Simulation summary

AgCdP (F-43m); DFT-r2SCAN; net magnetic moment μ: 0.0 Bohr magnetons per atom
PbSe2Sr (R-3m); r2SCAN+rVV10; net magnetic moment μ: 0.0 Bohr magnetons per atom
CsHgZnF6 (P42/mmc); DFT-r2SCAN; net magnetic moment μ: 0.0 Bohr magnetons per atom
CuLiS (R-3m); r2SCAN+D4; net magnetic moment μ: 0.0 Bohr magnetons per atom
CoLaSb2 (P4/nmm); DFT (LDA) (remark: the magnetic order is undecided); net magnetic moment μ: 0.0 Bohr magnetons per atom
Al3O6Pt7 (P-3m1); DFT-r2SCAN; net magnetic moment μ: 0.0 Bohr magnetons per atom
Ga5P6RbSn (P3m1); DFT-HSE06; net magnetic moment μ: 0.0 Bohr magnetons per atom
CrHf2Ge2TaN8 (P2221); DFT-PBEsol; net magnetic moment μ: 0.0 Bohr magnetons per atom
BaPdCu (P-6m2); DFT (LDA); net magnetic moment μ: 0.0 Bohr magnetons per atom
Cs5Tl3Ni8Cr12O48 (R3); r2SCAN+U (remark: the magnetic order is undecided); net magnetic moment μ: 0.0 Bohr magnetons per atom
Cu5IrPdTe7 (R3m); r2SCAN+rVV10; net magnetic moment μ: 0.0 Bohr magnetons per atom
CuGeIr3NaSb2SnTa3 (R3m); DFT-r2SCAN; net magnetic moment μ: 0.0 Bohr magnetons per atom
ZrSnGe2Se6 (P312); r2SCAN+rVV10; net magnetic moment μ: 0.0 Bohr magnetons per atom
MoS4W (P-3m1); r2SCAN+rVV10; net magnetic moment μ: 0.0 Bohr magnetons per atom
Bi5Lu3Mg3Pt4 (I-4m2); DFT-r2SCAN; net magnetic moment μ: 0.0 Bohr magnetons per atom
Nb3O16Ti3W2 (C2/m); optB86b-vdW; net magnetic moment μ: 0.0 Bohr magnetons per atom